Simulation summary

Compound	Symmetry	Case	Theory	Remark	E_surf [J/m^2]	experiment
GaInN2	R-3m	(10-10) surface, 3.6 Å film	PBEsol	-	1.72	-
MgZnO2	Pmn21	(100) surface, 8.3 Å film	PBE+D3	doubtful: it includes the strain energy of another functional's geometry	1.43	-
MnFeNi2	I-4m2	(100) surface, 5.2 Å film	MEAM (force field)	not the ground state	2.04	-
beta-brass (CuZn)	Pm-3m, #221	(110)-oriented surface, 14.7 Å thick film	PET-OMAD-S (machine-learned potential)	-	1.34	-
CoPdNi(11-20) slab	P3m1, #156	6.5 Å thick film	RPBE	doubtful: it includes the strain energy of another functional's geometry	1.71	-
TiGeSi(001) slab	P2/c, #13	9.1 Å thick film	PET-OMat-S (machine-learned potential)	-	1.52	-
CdHgS2(100) slab	Pmn2_1, #31	4.2 Å thick film	PET-MAD-S 1.6 (machine-learned potential)	-	0.28	-
BiSi2TaO8(100) slab	I-4m2, #119	3.4 Å thick film	MACE-MPA-0 (machine-learned potential)	-	0.69	-
B2 LuAu	Pm-3m	(110) surface, 7.4 Å film	r²SCAN	-	1.18	-
WMo2Si6(001) slab	C222, #21	19.7 Å thick film	PBEsol	-	2.20	-
Sc4InN5(110) slab	C2/m, #12	12.1 Å thick film	PET-OMat-S (machine-learned potential)	-	2.32	-
Ge3C(11-20) slab	P3m1, #156	5.5 Å thick film	LDA	doubtful: it includes the strain energy of another functional's geometry	0.59	-
geikielite (MgTiO3)	-	(0001)-oriented surface, 13.9 Å thick film	LDA	doubtful: it includes the strain energy of another functional's geometry	1.28	-
hcp Zr(11-20) slab	-	9.7 Å thick film	PET-OMAD-S (machine-learned potential)	-	1.78	Zr (α (hcp), P63/mmc): mean surface energy = 1.9 J/m²
beta-NaFeO2-type ZnGeN2(010) slab	-	9.7 Å thick film	PBE	-	1.55	-
HfSiO(100) slab	P4/nmm, #129	8.2 Å thick film	rev-vdW-DF2	doubtful: it includes the strain energy of another functional's geometry	1.28	-
PtSTe(11-20) slab	P3m1, #156	7.7 Å thick film	PBEsol	-	1.06	-
ZrTiO4	P2/c	(001) surface, 5.1 Å film	SevenNet-0 (machine-learned potential)	-	0.90	-
TiNbO4(001) slab	P2_1/c, #14	10.2 Å thick film	MACE-MPA-0 (machine-learned potential)	-	0.70	-
IrNiSi2(100) slab	Pmn2_1, #31	5.2 Å thick film	PBE	-	1.91	-
rhombohedral Sb(0001) slab	R-3m, #166	14.7 Å thick film	PBEsol+SOC	doubtful: it includes the strain energy of another functional's geometry	0.29	-
Co2ZrSi2(100) slab	I4/mmm, #139	5.6 Å thick film	WC	doubtful: it includes the strain energy of another functional's geometry	2.97	-
δ-TiN(001) slab	-	8.5 Å thick film	LDA	doubtful: it includes the strain energy of another functional's geometry	1.82	-
Ga3PAsSb(11-20) slab	P3m1, #156	4.1 Å thick film	SevenNet-l3i5 (machine-learned potential)	-	0.42	-
NiCu	C2/m	(100) surface, 16.2 Å film	MEAM (force field)	-	1.33	-
GaAl2P2As(010) slab	Imm2, #44	11.7 Å thick film	PBE	doubtful: it includes the strain energy of another functional's geometry	0.92	-
ThOSe(100) slab	P4/nmm, #129	10.0 Å thick film	SevenNet-l3i5 (machine-learned potential)	-	0.93	-
B1 ScN(001) slab	-	9.0 Å thick film	r²SCAN	doubtful: it includes the strain energy of another functional's geometry	1.33	-
rock-salt ZrN(001) slab	-	4.6 Å thick film	PBEsol	doubtful: it includes the strain energy of another functional's geometry	1.69	-
TaPtAl2	Pmc21	(010) surface, 11.3 Å film	r²SCAN	doubtful: it includes the strain energy of another functional's geometry	2.40	-
PdAuSn2(11-20) slab	P-3m1, #164	6.4 Å thick film	PBEsol	doubtful: it includes the strain energy of another functional's geometry	0.92	-
Mg6S3Te2Se	P31m	(10-10) surface, 12.8 Å film	PBE	-	0.29	-